DFT results

Within HSE06, monoclinic MnFeF5 in C2/c is found to have a formation energy of -2.77 eV/atom.

Within r2SCAN+U, orthorhombic Ni4Nb2O9 in Pbcn is found to have a formation energy of -2.07 eV/atom.

cubic Lu3Ni3Bi4 in I-43d was studied in r2SCAN, where its formation energy equals -0.52 eV/atom.

tetragonal Sc2B in P42/mnm was studied in r2SCAN, where its formation energy equals -0.17 eV/atom.

Within r2SCAN+rVV10, tetragonal Mn2Rh2S5 in P-4m2 is found to have a formation energy of -0.80 eV/atom.

Within r2SCAN, CuNiF8 in P2/c is found to have a formation energy of -1.37 eV/atom.

Within r2SCAN, trigonal ZnWN2 in P3m1 is found to have a formation energy of -0.41 eV/atom.

orthorhombic Sr5VSb4 in Cmc21 was studied in r2SCAN, where its formation energy equals -0.96 eV/atom.